{"compound": "GaN(0001) at θ(F) = 0.75 ML with respect to top-layer Ga", "system": "ligand transfer F* + SiHCl(CH3)2 → Cl* + SiHF(CH3)2, which hands Cl to a top Ga atom (originally bonded to 3 N and 3 F), 1.40 nm² cell", "method": "r2SCAN+rVV10", "remark": "this method missed its lab check on barriers; a barrierless path may exist; a higher saddle may lie on the way; a more strongly bound state lies off this path; other bonds change too; the polar slab has an unscreened field", "overall barrier (largest rise from any state to a later one, desorption included) [eV]": 1.30}
{"compound": "inward F diffusion at Cu(100)", "system": "the most weakly bound atom of an adsorbed layer of 5.1 F atoms/nm² (3 per cell), with the others left on the surface, from its most stable site on the surface to that 2.15 to 4.3 Å deep", "method": "r2SCAN+rVV10 on rescaled rev-vdW-DF2 geometries", "remark": "not checked against measurements; a lower route may have been missed; the saddle leads to a state with another adatom moved", "overall barrier (without zero-point energy) [eV]": 3.41}
{"compound": "Ru(10-10) with its terrace covered by 4.4 F per nm²", "system": "etch step *RuF4 + *F → RuF5(g) (the Ru is an adatom, and takes F from the terrace), 0.92 nm² cell", "method": "r2SCAN+rVV10", "remark": "not checked against measurements; a structure isn't fully relaxed; its electronic state is in doubt; other bonds change too; r2SCAN+rVV10's magnetism here may be an artefact; the open-shell product is less sure", "overall barrier (largest rise from any state to a later one, desorption included) [eV]": 6.01}
{"compound": "(0001)-oriented 4H-SiC in which every outermost silicon atom carries one hydrogen atom", "system": "etch step (*C)3Si• + F2(g) → (*C)3SiF + F(g) (the dangling bond taking F from F2), 0.98 nm² cell", "method": "r2SCAN+rVV10", "remark": "this method missed its lab check on barriers; no saddle was found; on the hexagonally stacked one of this polytype's two terraces; other bonds change too; semilocal DFT tends to lower or remove radicals' barriers", "overall barrier (largest rise from any state to a later one, desorption included) [eV]": 2.23}
{"compound": "β-Si3N4(0001) with 6.0 × 10¹⁴ OH/cm² and 6.0 × 10¹⁴ NH/cm²", "system": "etch step (*N)2Si(OH)2 + H2O(g) + H2O(g) → (*N)Si(OH)3 + *NH + H2O(g) (H2O breaking the Si-N back bond, with a second H2O as the proton's relay; once the site has reacted with 1 H2O; the site also has a dative bond to *NH2), 1.50 nm² cell", "method": "r2SCAN+rVV10", "remark": "this method missed its lab check on barriers; a better way to the gas may need less; a higher saddle may lie on the way; includes the relief of any strain from the step before; the saddle covers only part of the step; the surface is metastable, as it has a lower form", "overall barrier (largest rise from any state to a later one, desorption included) [eV]": 1.38}
{"compound": "outward N diffusion step at the CoSi(100) surface terminated by Co and Si", "system": "the most weakly bound atom of an adsorbed layer of 5.1 N atoms/nm² (4 per cell), with the others left on the surface, from its most stable site up to 2.15 Å deep to that on the surface", "method": "RPBE on rescaled rev-vdW-DF2 geometries", "remark": "not checked against measurements; magnetic, but relaxed without spin; the saddle leads to a state with a displaced host atom", "overall barrier (without zero-point energy) [eV]": 0.23}
{"compound": "(111)-oriented CaF2 surface", "system": "ligand transfer F* + TiCl4 → Cl* + TiFCl3, which hands Cl to a top Ca atom (originally bonded to 7 F), 1.52 nm² cell", "method": "r2SCAN+rVV10", "remark": "this method missed its lab check on barriers; a higher saddle may lie on the way; a more strongly bound state lies off this path", "overall barrier (largest rise from any state to a later one, desorption included) [eV]": 1.14}
{"compound": "migration of the F atom deeper into PtSi at its Si-terminated (011) surface", "system": "axes b < a < c, the most weakly bound atom of an adsorbed layer of 5.1 F atoms/nm² (4 per cell), with the others left on the surface, from its most stable site on the surface to that up to 2.37 Å deep", "method": "RPBE on rescaled rev-vdW-DF2 geometries", "remark": "not checked against measurements; the saddle leads to a state with a displaced host atom", "overall barrier (without zero-point energy) [eV]": 4.63}
{"compound": "hydroxylated m-HfO2(-111) with 2.3 terminal and 2.3 bridging OH groups per nm²", "system": "reaction O-H* + O-Hf(OMe)3* → (O)2Hf(OMe)2* + MeOH (later ligand exchange; following O-H* + Hf(OMe)4 → O-Hf(OMe)3* + MeOH; the grafted Hf is bonded to two O of the surface), 1.31 nm² cell", "method": "RPBE//r2SCAN+rVV10", "remark": "r2SCAN+rVV10 missed its lab check on barriers; the path ends above the lowest product, and the step's own rise may be far lower", "overall barrier (largest rise from any state to a later one, desorption included) [eV]": 2.78}
{"compound": "inward H diffusion at Pd(111)", "system": "the most weakly bound atom of an adsorbed layer of 10.1 H atoms/nm² (6 per cell), with the others left on the surface, from its most stable site up to 2.15 Å deep to that 2.15 to 4.3 Å deep", "method": "rev-vdW-DF2", "remark": "not checked against measurements", "overall barrier (without zero-point energy) [eV]": 0.24, "zero-point correction to the barrier [eV]": 0.07, "rate prefactor (300 °C) [s⁻¹]": 5.5e+12}
{"compound": "hydroxylated α-Al2O3(0001) with 15.3 bridging OH per nm²", "system": "reaction OH* + N2H4 → NHNH2* + H2O (surface group's replacement), 1.37 nm² cell", "method": "RPBE//r2SCAN+rVV10", "remark": "not checked against measurements; a higher saddle may lie on the way; the path ends above the lowest product, and the step's own rise may be far lower; the product isn't quite the equation's", "overall barrier (largest rise from any state to a later one, desorption included) [eV]": 2.46}
{"compound": "hydroxylated (-111) surface of monoclinic ZrO2, bearing 4.5 bridging OH groups per square nanometre", "system": "reaction O-H* + (O)2Zr(NMe2)2* → (O)3Zr(NMe2)* + HNMe2 (later ligand exchange; following O-H* + Zr(NMe2)4 → O-Zr(NMe2)3* + HNMe2 and then O-H* + O-Zr(NMe2)3* → (O)2Zr(NMe2)2* + HNMe2; the grafted Zr is bonded to four O of the surface), 1.33 nm² cell", "method": "ωB97M-V//r2SCAN+rVV10", "remark": "r2SCAN+rVV10 missed its lab check on barriers; may be largely strain; the path ends above the lowest product, and the step's own rise may be far lower", "overall barrier (largest rise from any state to a later one, desorption included) [eV]": 1.90}